formula & space group & system & measured & functional & remark & result \\
\hline
CsAgF$_{3}$ & Cmmm & neutral F vacancy (site 1 of 2), 30-atom supercell & - & BLYP & - & electronic density of states near the Fermi level (within about 0.4 eV) 0.305 states/eV per atom \\
Ca$_{3}$Co$_{4}$Si$_{4}$ & I$\bar{4}$2m & - & - & HSE06 & - & electronic density of states near the Fermi level (within about 0.4 eV) 0.418 states/eV per atom \\
Ca$_{2}$WO$_{5}$ & C2 & (001) face, 21.5 Å thin film & - & HSEsol & - & calculated bandgap 5.01 eV \\
Sr$_{2}$CaI$_{6}$ & - & S incorporated on the I sublattice (next to 2 Ca and 1 Sr) in a sheet, on 1 of 18 sublattice sites & - & HSEsol & - & calculated largest energy gap near the Fermi level 2.864 eV; calculated HOMO-LUMO energy gap ΔE$_{HL}$ 2.085 eV; net spin magnetic moment per cell 1 μ_B; maximum local spin moment 0.613 μ_B \\
GaAl$_{2}$PAs$_{2}$ & Immm & (100) face, 5.4 Å thin film & - & PBEsol & - & surface formation energy 0.97 J m-2 \\
Pb$_{3}$S$_{2}$Se & P4/mmm & - & - & r²SCAN & - & calculated largest energy gap near the Fermi level 0.566 eV; calculated HOMO-LUMO energy gap ΔE$_{HL}$ 0.566 eV \\
MgSc$_{2}$In & Cmcm & neutral Sc vacancy, 32-atom supercell & - & r²SCAN & - & electronic density of states near the Fermi level (within about 0.4 eV) 0.740 states/eV per atom \\
Ni$_{4}$Co$_{3}$In$_{3}$ & P2/m & - & - & PBEsol & - & average volume per atom 14.5 Å^3/atom \\
Mo2As3 & P21/m & (001) surface, 8.6 Å film & - & HSE06 & - & work function φ 4.94 eV \\
rock-salt BaPo & - & (110) face, 7.5 Å thin film & - & r²SCAN & - & surface formation energy 0.56 J m-2 \\
Ag5Cu4 & P31m & - & - & SCAN+rVV10 & doubtful: it includes the strain energy of another functional's geometry & formation energy per atom 0.12 eV atom⁻¹ \\
Au$_{5}$Ag$_{7}$ & Pmm2 & neutral Ag vacancy (site 2 of 5), 36-atom supercell & - & r²SCAN+SOC & - & electronic density of states near the Fermi level (within about 0.4 eV) 0.273 states/eV per atom \\
SrPtPoO$_{6}$ & P312 & (11$\bar{2}$0) face, 8.1 Å thin film & - & rMS-RPBEl & - & E$_{vac}$ − E$_{CBM}$ 5.07 eV \\
Pd & R$\bar{3}$m & (0001) face, 13.6 Å thin film & Pd (fcc, Fm-3m): mean surface energy = 2.1 J/m² & EAM (force field) & - & surface formation energy 1.21 J m-2 \\
Li$_{2}$MnBr$_{4}$ & Cmmm & Se incorporated on the Br sublattice (5-fold site), on 1 of 16 sublattice sites & - & PBEsol+DMFT & - & largest screened d-shell local moment in the paramagnetic phase 4.867 μ_B; max. instantaneous d moment 4.880 μ_B \\
ZrAuGa & F$\bar{4}$3m & (110) face, 8.8 Å thin film & - & HISS+SOC & - & ionization energy 4.04 eV \\
Sc$_{2}$Ni$_{4}$GaGe$_{3}$ & P$\bar{4}$m2 & Sn incorporated on the Ga sublattice, on 1 of 4 sublattice sites & - & GAM & - & electronic density of states near the Fermi level (within about 0.4 eV) 0.632 states/eV per atom \\
NiCu$_{2}$Al & R3m & (11$\bar{2}$0) face, 7.9 Å thin film & - & N12 & doubtful: it includes the strain energy of another functional's geometry & surface formation energy 1.70 J m-2 \\
Hf2Zr2NbN5 & Imm2 & (010) surface, 9.0 Å film & - & HSE06 & - & electronic density of states near the Fermi level (within about 0.2 eV) 0.263 states/eV per atom \\
HgIn$_{4}$Sb$_{4}$Te & Cm & - & - & PBEsol & - & average volume per atom 34.8 Å^3/atom \\
ordered Ca$_{2}$NCl$_{0.5}$I$_{0.5}$ & R$\bar{3}$m & (11$\bar{2}$0) face, 3.7 Å thin film & - & r²SCAN & - & E$_{vac}$ − E$_{CBM}$ 1.54 eV \\
Y$_{2}$Ge$_{3}$ & Immm & (001) face, 12.5 Å thin film & - & BEEF-vdW & doubtful: it includes the strain energy of another functional's geometry & surface formation energy 1.71 J m-2 \\
Pb2SrCaTe4 & P2/m & - & - & rev-vdW-DF2 & doubtful: it includes the strain energy of another functional's geometry & formation energy per atom -1.05 eV atom⁻¹ \\
TiW2NbO8 & Cmm2 & (010) surface, 6.9 Å film & - & LDA & - & work function φ 5.20 eV \\
CoAu$_{3}$Al$_{6}$ & P3m1 & neutral Co on the Au site (next to 7 Al), 40-atom supercell & - & optB86b-vdW & - & electronic density of states near the Fermi level (within about 0.4 eV) 0.239 states/eV per atom \\
ThPb$_{3}$ & - & (111)-oriented film, approx. thickness 11 Å, In instead of the outermost Pb & - & PBEsol & doubtful & work function φ 3.79 eV \\
Rb$_{4}$NiO$_{4}$ & C2/m & (010) face, 12.7 Å thin film & - & HSE06 & - & maximum local spin moment 1.096 μ_B \\
Sc$_{2}$Se$_{2}$Te & Immm & (100) face, 7.8 Å thin film & - & TM & doubtful: it includes the strain energy of another functional's geometry & surface formation energy 0.88 J m-2 \\
ordered Sc$_{0.75}$Al$_{0.25}$N & P2/m & neutral N vacancy (site 5 of 6), pure-element reservoirs, 32-atom supercell & - & PET-OMat-S (machine-learned potential) & - & formation energy 3.93 eV \\
HfN & P$\bar{6}$2m & - & HfN (Fm-3m): band gap = 0 eV (a metal, no gap) & r²SCAN & - & calculated bandgap 0.00 eV \\
Mg$_{2}$Pt & I4/mcm & Al incorporated on the Mg sublattice, on 1 of 16 sublattice sites & - & HSE06 & - & substitutional energy -0.15 eV \\
wurtz-stannite Ag$_{2}$CdGeS$_{4}$ & - & Re incorporated on the Ge sublattice, on 1 of 4 sublattice sites & undoped Ag2CdGeS4 (orthorhombic, Pna2_1, Pna21): band gap = 2.32 eV & LC-ωPBE & doubtful & calculated largest energy gap near the Fermi level 6.136 eV \\